Computed values

| Crystal | Space group | Case | Functional | Remark | Result | observed |
|---|---|---|---|---|---|---|
| Cu3TaSe4 | P-43m | - | DFT (PBEsol) | - | G<sub>VRH</sub> 24.46 GPa; VRH Young's modulus 60.71 GPa; elastic stiffness c11 83.64 GPa; elastic stiffness c12 16.76 GPa; elastic stiffness c44 19.81 GPa | - |
| RbLiF<sub>2</sub> | C2/c, no. 15 | uniaxially strained by +1.6% along [100] | DFT (PBEsol) | doubtful | harmonic mean of the directional hole effective masses 5.919 m_0 | - |
| RuMoN<sub>2</sub> | P-3m1, no. 164 | - | DFT (PBE) | - | volume 10.0 Å³/atom | - |
| HfSnSSe<sub>3</sub> | P3m1, no. 156 | (0001) plane strained biaxially by -2% | r2SCAN+D3(BJ) | - | volume 24.1 Å³/atom | - |
| ZrSn<sub>3</sub>S<sub>8</sub> | R-3m, no. 166 | - | HSE06@PBE | - | computed energy band gap 1.51 eV | - |
| Mg<sub>2</sub>AsI | R3m, no. 160 | - | PET-MAD-S 1.6 (machine-learned potential) | without LO-TO splitting | highest optical phonon frequency at Γ 358 cm-1 | - |
| MgZnO<sub>2</sub> | R3m, no. 160 | - | DFT (PBEsol) | - | length of lattice vector a 3.234 angstrom; length of lattice vector c 15.71 angstrom; mass density 4.260 g cm⁻³; mean nearest-neighbour distance 1.969 angstrom; minimum first-shell coordination distance d<sub>min</sub> of Mg 1.965 angstrom; maximum distance from Mg to its first-shell neighbors 1.977 angstrom | - |
| Ag | R-3m, no. 166 | external pressure of 8 GPa | optB88-vdW | - | density of states within about 0.2 eV of the Fermi energy 0.272 states/eV per atom; ⟨v<sub>F</sub>⟩ 13.32 10⁵ m/s | - |
| Al<sub>4</sub>TeSe<sub>2</sub>S | P3m1, no. 156 | - | PBE+D3(BJ) | - | volume 25.2 Å³/atom | - |
| W<sub>3</sub>MoTe<sub>8</sub> | P-6m2, no. 187 | - | PBE0@PBE | - | computed energy band gap 1.89 eV | - |
| MoVS<sub>4</sub> | P-6m2, no. 187 | uniaxially strained by +2% along [1-100] | DFT-LDA | - | density of states within about 0.2 eV of the Fermi energy 0.530 states/eV per atom; maximum local spin moment 0.082 μB | - |
| α-quartz SiO<sub>2</sub> | P3<sub>2</sub>21, no. 154 | (0001) plane strained biaxially by +1% | DFT (PBEsol) | - | strain energy per atom 0.496 meV/atom; average of the two in-plane principal stresses (tension taken as positive) 0.731 GPa | - |
| SnReS4 | P2/m | at 2 GPa | r2SCAN+rVV10 | - | maximum distance from Sn to its first-shell neighbors 2.581 angstrom; relative change in volume ΔV/V<sub>0</sub> -4.514 % | - |
| In<sub>4</sub>GaPAs<sub>4</sub> | R3m, no. 160 | +2.4% uniaxial deformation along [0001], cell otherwise fixed | DFT (PBEsol) | - | mean nearest-neighbour distance 2.567 angstrom; minimum first-shell coordination distance d<sub>min</sub> of P 2.391 angstrom; maximum distance from P to its first-shell neighbors 2.582 angstrom | - |
| In3Al2As2Sb3 | R3m | - | PET-OMAD-S (machine-learned potential) | - | G<sub>VRH</sub> 22.32 GPa; VRH Young's modulus 58.17 GPa; elastic stiffness c11 78.57 GPa; elastic stiffness c12 32.92 GPa; elastic stiffness c13 31.29 GPa; elastic stiffness c33 96.66 GPa | - |
| ZrHf<sub>2</sub>TiS<sub>8</sub> | C222, no. 21 | - | TPSS | - | computed minimum direct energy gap 0.258 eV | - |
| W2Se3S | - | sheet, +2.4% biaxial strain in its plane | DFT (PBE) | - | mean nearest-neighbour distance 2.500 angstrom; thickness excluding van der Waals radii 3.359 angstrom; minimum first-shell coordination distance d<sub>min</sub> of W 2.432 angstrom; maximum distance from W to its first-shell neighbors 2.576 angstrom | - |
| LaLuAl<sub>2</sub>O<sub>6</sub> | P-3m1, no. 164 | - | DFT (PBE) | - | formation enthalpy -3.18 eV/atom | - |
| PtNiSTe | R3m, no. 160 | - | PET-OMat-S (machine-learned potential) | doubtful: it includes the strain energy of another functional's geometry | formation enthalpy -0.13 eV/atom | - |
| polar orthorhombic HfO<sub>2</sub> | Pca2<sub>1</sub>, no. 29 | - | hybrid DFT (HSE06) | - | computed energy band gap 6.00 eV | HfO2 (phase not stated): band gap 5.8 eV |
| HfTiO<sub>4</sub> | I4<sub>1</sub>/a, no. 88 | - | SevenNet-l3i5 (machine-learned potential) | - | volume 10.8 Å³/atom | - |
| PHF<sub>2</sub> | P2<sub>1</sub>2<sub>1</sub>2<sub>1</sub>, no. 19 | (001) plane strained biaxially by -1.5% | rev-vdW-DF2 | doubtful | average electron effective mass 0.96 m_0 | - |
| RuCo2Si6 | P-3m1 | - | MACE-MPA-0 (machine-learned potential) | without LO-TO splitting | highest optical phonon frequency at Γ 355 cm-1 | - |
| LiZn<sub>2</sub>InS<sub>4</sub> | I-42m, no. 121 | external pressure of 0.5 GPa | DFT-LDA | - | harmonic mean of the directional hole effective masses 0.446 m_0 | - |